According to LDA on r2SCAN+rVV10 geometries, a free-standing Hf0.5Zr0.5O2 slab (parent phase: antipolar orthorhombic Pbca, orientation: (201), cation layers: 8) (6 H2O adsorbed on each side of the slab per 75 Å² cell, Hf and Zr on alternating planes, indexed to a 10.0 × 5.2 × 5.1 Å bulk cell) (remark: the same calculation in r2SCAN+rVV10 missed its lab check) has a surface energy per unit area (mean of both faces, relative to the crystal and free H2O at 0 K) of -0.44 J/m2 and a [E(slab + n H2O) − E(bare slab) − n E(H2O)]/n of -1.716 eV.
According to one-shot HSE06 on r2SCAN+rVV10 orbitals and geometries, a free-standing (001) film of 6 cation layers cut from polar orthorhombic (Pca21) HfO2 (polar axis c, 1×2 cell, with 1 × (O²⁻ added on the positive face and O²⁻ taken off on the negative face) per 52 Å² cell) (remark: not checked against measurements; it may have no barrier to the lower form; only metastable) has a surface energy per unit area (mean of both faces) of 1.88 J/m2 and an energy above the bulk monoclinic (P21/c) polymorph of 583.0 meV per cation.
At the one-shot HSE06 on r2SCAN+rVV10 orbitals and geometries level, a P-3m1 hexagonal La2O3 (0001) film, free-standing, 4 cation layers (indexing cell 3.9 × 3.9 × 6.1 Å, surface cell 2×2, NH3 coverage per face: 3 per 53 Å²) (remark: not checked against measurements) shows a surface energy per unit area (mean of both faces, relative to the crystal and free NH3 at 0 K) of 0.37 J/m2, an excess energy over bulk hexagonal (P-3m1) and gas-phase NH3 at 0 K of 152.9 meV per cation and a [E(slab + n NH3) − E(bare slab) − n E(NH3)]/n of -0.395 eV.
According to one-shot HSE06 on r2SCAN+rVV10 orbitals and geometries, the 5-cation-layer CeO2(111) slab (fluorite, Fm-3m) in vacuum (each face losing 3 O per 51 Å² and gaining 2 F for every O lost) (remark: not checked against measurements) has a surface energy per unit area (mean of both faces, relative to the crystal and free HF and H2O at 0 K) of -0.39 J/m2, an energy relative to the bulk cubic (fluorite, Fm-3m) phase and free HF and H2O at 0 K of -124.3 meV per cation, an E_sub per substitution of 2 F for one O on the pristine slab, using HF and producing H2O (negative when energetically favoured) of -1.266 eV and an IP − IP_bare (each from the bulk valence band edge and averaged over both faces) of 1.03 eV.
At the r2SCAN on r2SCAN+rVV10 geometries level, a free-standing α-PbO2-type (Pbcn) GeO2(100) slab with 6 cation layers (indexed with a = 4.3 Å, b = 5.3 Å, c = 4.8 Å, coverage of 3 H2O per 25 Å² on each surface) (remark: the same calculation in r2SCAN+rVV10 missed its lab check) shows a surface energy per unit area (mean of both faces, relative to the crystal and free H2O at 0 K) of -0.68 J/m2 and a [E(slab + n H2O) − E(bare slab) − n E(H2O)]/n of -1.317 eV.
At the r2SCAN+rVV10 level, a Pbcn ZrO2 (100) slab in vacuum (6 cation layers) (indices based on a 5.0 × 5.6 × 5.2 Å unit cell, F substituted for 1 O per 29 Å² on each face, 2 F per O removed) (remark: not checked against measurements; the Pbcn crystal isn't quite a minimum) shows a surface energy per unit area (mean of both faces, relative to the crystal and free HF and H2O at 0 K) of 0.52 J/m2, a relative energy (references: monoclinic P21/c bulk, free HF and free H2O, 0 K) of 299.4 meV per cation and an absolute value of the vacuum-level discontinuity across the film of 0.02 eV.